Simulation summary

With DD-RSH-CAM, we obtain for Bi(Ti) in tetragonal barium titanate (space group P4mm) (remark: the perfect host is probably unstable at 0 K) a d_min(Bi–O), q = +1 of 2.05 Å, an off-center displacement of Bi (charge state +1) of 0.14 Å, a d_min(Bi–O), q = -1 of 2.21 Å and an off-center displacement of Bi (charge state -1) of 0.07 Å.

With DD-RSH-CAM, we obtain for Bi(Te) in α-tellurium dioxide (remark: this charge state isn't settled) a d_min(Bi–O), q = -1 of 2.08 Å and an off-center displacement of Bi (charge state -1) of 0.22 Å.